Simulation summary

Ge-site Sb (site 2 of 4) in SnSi₂Ge₃ in P4̄m2 (1 out of 12) was studied in DFT-HSE06, where its calculated largest energy gap near the Fermi level equals 0.329 eV and its calculated ε(lowest unoccupied) − ε(highest occupied) equals 0.000 eV. MnBiSe₂Br(001) in Pnma (12.7-Å-thick slab) was studied in DFT-r2SCAN (remark: not the ground state), where its valence band maximum below the vacuum level equals 4.48 eV.